Calculated properties

According to r²SCAN+rVV10, the band of the bend of OH bonded to Si (the highest in wavenumber of 4 such; one mode per cell) on amorphous SiO2 with 4.1 OH per nm² (1.5 nm² cell) (remark: not checked against measurements; one small patch, and a learned potential made the glass) has an integrated IR absorption intensity per cell, polarised along the surface normal of 30 km/mol.

According to r²SCAN+rVV10, the band of the Ge-H stretch of GeH bonded to three Si (one mode per cell) at the reacting site before the step H* + H* → H2(g) (at two bonded surface atoms (Si-H and Ge-H)) on hydrogen-terminated Si(110) surface (cell area 1.3 nm²) (remark: not checked against measurements; this method's intensities are noisy on Si and Ge, and weak ones by twofold or more) has an integrated IR absorption intensity per cell, polarised along the surface normal of 14 km/mol.